First-principles data

Ca3AlO (Pm-3m), Fe on the Al site (Fe_Al), 12.5% Fe | r2SCAN+rVV10 | density of states within about 0.4 eV of the Fermi level 0.477 states/eV per atom | largest spin moment on one atom 3.643 μB
ordered In0.4Al0.6N (R3m), neutral Al monovacancy (V_Al) (site 2 of 3), 40-atom cell | r2SCAN+D3(BJ)-ATM | net spin moment of the cell 3 μB | largest spin moment on one atom 0.554 μB
Hf6Zn7 (R-3m) | SevenNet-0 (machine-learned potential) | bulk modulus 98 GPa
WTiO4 (P21), neutral Ti-on-W antisite, 24-atom cell | hybrid DFT (HSE06) | computed widest gap near the Fermi level 2.704 eV | computed gap between filled and empty levels 0.000 eV
MgIr2Zn6, thin film exposing the (11-20) face, about 7 Å thick ({10-10} on the underlying hexagonal axes), with Cd for the outermost Zn | hybrid DFT (HSE06) | computed band gap 0.00 eV
MgNi4P2(11-20) (R-3m), 9.4 Å film | DFT (LDA) | density of states within about 0.2 eV of the Fermi level 0.676 states/eV per atom
Lu3Au3Sb4 (I-43d) | RS-DDH | computed widest gap near the Fermi level 0.837 eV | computed gap between filled and empty levels 0.837 eV
YNiZnSi2 (I-4m2), neutral interstitial Zn (Zn_i), 25-atom cell, from the pure elements | PET-OMat-S (machine-learned potential) | defect formation energy 3.03 eV